{"formula": "Gd5Ru2O12", "sg": "C2/m", "xc": "DFT (r2SCAN)", "n-type DOS effective mass [m_0]": 7.5, "effective density of states at the conduction band edge at room temperature [cm^-3]": 5.2e+20, "separation between the lowest conduction band and the next one of the same spin [eV]": 0.04, "mh* [m_0]": 3.8, "hole density-of-states effective mass [m_0]": 6.3, "300 K effective density of valence-band states NV [cm^-3]": 3.9e+20}
{"formula": "C6H9N2O5P", "sg": "Cc", "xc": "r2SCAN+rVV10", "average partial charge on carbon by Bader partitioning [e]": 0.43, "average partial charge on hydrogen by Bader partitioning [e]": 0.40, "average partial charge on phosphorus by Bader partitioning [e]": 3.88, "average partial charge on oxygen by Bader partitioning [e]": -1.46, "average partial charge on nitrogen by Bader partitioning [e]": -1.36}
{"formula": "Na2Si3O7·H2O", "sg": "P2_1/c", "xc": "DFT (r2SCAN)", "C46 [GPa]": 2.9}
{"formula": "Ca3Pt2Si4", "sg": "C2/m", "xc": "DFT (r2SCAN)", "unscreened plasma frequency [eV]": 3.89, "vF,rms [×10⁵ m/s]": 5.53, "ρλ [×10⁻¹⁶ Ω m²]": 19.3, "plasma frequency along the direction where it is lowest [eV]": 2.64, "ωp,max [eV]": 5.16, "product of resistivity and electron mean free path along the most favourable axis [×10⁻¹⁶ Ω m²]": 11.5}
{"formula": "Ba2SrHf2O7", "sg": "I4/mmm", "xc": "DFT (r2SCAN)", "r2SCAN gap without SOC [eV]": 4.16}
{"formula": "RbAs2S4", "sg": "P-1", "xc": "r2SCAN+rVV10", "calculated band gap [eV]": 1.85}
{"formula": "MnIn12", "sg": "Im-3", "xc": "DFT (r2SCAN)", "C11 [GPa]": 59.5, "C12 [GPa]": 35.3, "C44 [GPa]": 11.5}
{"formula": "ZrTaAl6", "sg": "P4/mmm", "xc": "DFT (r2SCAN)", "total DOS at the Fermi energy calculated with SOC [per eV per atom]": 0.20, "cohesive energy including spin-orbit coupling [eV/atom]": 4.76}